DFT results

1. fluorinated monoclinic HfO2(-111), with 18.3 F per nm², one impact of a neutral 75 eV Ar atom, incident along the normal, on a line that passes 1.14 Å from F 1.0 Å above the top and 1.30 Å from Hf 0.5 Å below the top, slab at 0 K: r2SCAN molecular dynamics (remark: not checked against measurements; a longer run might end differently; one trajectory, not a mean) relaxed depth of the retained Ar under the host's uppermost atom, negative when above -3.0 Å, distance from the Ar that stays to the nearest F atom (after relaxing) 3.32 Å, number of the slab's bonds left broken between the atoms that remain, after relaxing 7, number of bonds created between the surviving slab atoms after relaxation 8